First-principles data

crystal	theory	remark	result
a-SiO$_2$-Bi$_2$O$_3$-TiO$_2$-TeO$_2$ (32.2 mol% SiO$_2$, 22.2 mol% TiO$_2$ and 11.1 mol% Bi$_2$O$_3$, balance TeO$_2$)	r2SCAN+rVV10	a learned potential made the glass	dens. 4.952 g/cc; Young modulus 57.051 GPa; avg. CN of cations 4.486; mean bond distance 1.943 Å; formation energy -2.156 eV atom⁻¹
amorphous Al$_2$O$_3$-doped SnO$_2$ (18.3 mol% Al$_2$O$_3$)	r2SCAN+rVV10	a learned potential made the glass	dens. 5.857 g/cc; Young modulus 148.898 GPa; avg. CN of cations 5.582; mean bond distance 2.005 Å; formation energy -2.130 eV atom⁻¹
Co$_{89}$B$_{11}$ metallic glass	r²SCAN	a learned potential made the glass	dens. 8.647 g/cc; average number of nearest neighbors per atom 12.315; mean bond distance 2.438 Å; formation energy 0.080 eV atom⁻¹
a-HfO$_2$-La$_2$O$_3$-Ta$_2$O$_5$-SiO$_2$ (18.6 mol% La$_2$O$_3$, 11.5 mol% SiO$_2$ and 9.6 mol% Ta$_2$O$_5$, balance HfO$_2$)	r2SCAN+rVV10	a learned potential made the glass	dens. 7.456 g/cc; Young modulus 98.964 GPa; avg. CN of cations 6.118; mean bond distance 2.181 Å; formation energy -3.578 eV atom⁻¹
a-Te$_{67}$Ge$_{21}$Sb$_{12}$	r2SCAN+rVV10	a learned potential made the glass	dens. 5.567 g/cc; Young modulus 21.864 GPa; average number of nearest neighbors per atom 2.683; mean bond distance 2.759 Å; formation energy 0.046 eV atom⁻¹
a-HfO$_2$-SrO-Al$_2$O$_3$-ZrO$_2$ (30.1 mol% SrO, 6.2 mol% ZrO$_2$ and 3.6 mol% Al$_2$O$_3$, balance HfO$_2$)	r2SCAN+rVV10	a learned potential made the glass	mass density ρ$_m$ 7.20 g/cc
a-Al$_{0.66}$Hf$_{0.28}$Si$_{0.06}$O$_{1.26}$N$_{0.28}$	r2SCAN+rVV10	a learned potential made the glass	dens. 5.360 g/cc; Young modulus 157.120 GPa; avg. CN of cations 4.890; mean bond distance 1.917 Å; formation energy -2.960 eV atom⁻¹
a-Te$_{59}$Si$_{41}$	r2SCAN+rVV10	a learned potential made the glass	dens. 4.253 g/cc; Young modulus 21.931 GPa; average number of nearest neighbors per atom 2.833; mean bond distance 2.514 Å; formation energy 0.034 eV atom⁻¹
Fe$_{56}$Ni$_{27}$B$_{17}$ metallic glass	r²SCAN	a learned potential made the glass	dens. 7.714 g/cc; average number of nearest neighbors per atom 12.105; mean bond distance 2.469 Å; formation energy 0.015 eV atom⁻¹
amorphous Zn64In22Zr14 oxide	r2SCAN+rVV10	a learned potential made the glass	dens. 5.937 g/cc; Young modulus 104.117 GPa; avg. CN of cations 4.822; mean bond distance 2.058 Å; formation energy -1.971 eV atom⁻¹
a-Ti$_{64}$N$_{36}$	r²SCAN	a learned potential made the glass	dens. 4.817 g/cc; average number of nearest neighbors per atom 10.353; mean bond distance 2.586 Å; formation energy -1.215 eV atom⁻¹
a-Ta$_{66}$N$_{34}$	r²SCAN	a learned potential made the glass	dens. 14.544 g/cc; average number of nearest neighbors per atom 10.117; mean bond distance 2.716 Å; formation energy -0.635 eV atom⁻¹
amorphous In76Ge24 oxide	r2SCAN+rVV10	a learned potential made the glass	dens. 6.344 g/cc; Young modulus 99.850 GPa; avg. CN of cations 5.416; mean bond distance 2.088 Å; formation energy -1.786 eV atom⁻¹
amorphous Fe56Co20B16Ta8	r²SCAN	a learned potential made the glass	mass density ρ$_m$ 8.84 g/cc
amorphous Sb18As9S73	a learned potential	-	dens. 3.217 g/cc; number of atoms per unit volume 37.208 atoms/nm³
a-SiO$_2$-CaO-GeO$_2$ (27 mol% CaO and 16 mol% GeO$_2$, balance SiO$_2$)	r2SCAN+rVV10	a learned potential made the glass	dens. 2.871 g/cc; Young modulus 63.997 GPa; avg. CN of cations 4.644; mean bond distance 1.930 Å; formation energy -2.857 eV atom⁻¹